chalcopyrite zinc germanium diarsenide, -3% [100] uniaxial strain, lateral dimensions fixed by GLLB-SC -> computed Eg (direct) 0.596 eV [measured: unstrained ZnGeAs2 (chalcopyrite, I-42d): band gap = 1.16 eV]
CuSn3O4 [Amm2] by HLE17 -> average DOS within approximately ±0.2 eV of the Fermi level 0.286 states/eV per atom
Zn₃TeN₄ [I4̄2m] by r2SCAN+D3(BJ)+SOC -> computed energy gap 0.75 eV
Nb6Pt3CuNi2 [C2/m], at 10 GPa by DFT-r2SCAN (remark: without LO-TO splitting) -> highest Γ-point phonon frequency 288 cm-1
strontium yttrate [Cmcm] by TASK -> electron effective mass 0.73 mₑ
AgAuSn₂ [P4/mmm] by WC (remark: doubtful) -> mean carrier speed at the Fermi energy 8.689 10⁵ m/s
Y₂CrN [C2/m] by DFT-HSE06 -> volume per atom 20.8 Å3/atom
silicon monophosphide [R3m], using the GeP cell parameters by r2SCAN+rVV10 -> avg. NN distance rNN 2.301 angstrom, mean Si-site bond distance (CN = 4) 2.318 angstrom
Ti2WAl [P4/mmm] by DFT-r2SCAN -> bulk modulus 153 GPa
Hf3ScTi4As4 [I4mm] by DFT-HSE06 -> computed energy gap 0.00 eV
KCd₂InSe₄ [I4̄2m], (001) in-plane biaxial strain of +3% by DFT-PBEsol (remark: doubtful: it relaxed to a cell whose proportions differ from the given one's by over 8%) -> volume per atom 30.0 Å3/atom
SrPdH₆ [R3̄m], -2.25% [0001] uniaxial strain, lateral dimensions fixed by TPSS -> computed Eg (direct) 2.758 eV
MgSrAu₂Zn₂ [P3̄m1] by DFT-PBEsol (remark: without LO-TO splitting) -> highest Γ-point phonon frequency 224 cm-1
AlGaO₂Cl₂ [Pmm2] by DFT (LDA) -> enthalpy of formation -2.30 eV per atom
Mg2Zn3STe4 [R3m] by DFT-PBEsol -> volume per atom 27.8 Å3/atom
CaZn2Ge2 [Fmmm] by r2SCAN+SOC -> average DOS within approximately ±0.4 eV of the Fermi level 0.239 states/eV per atom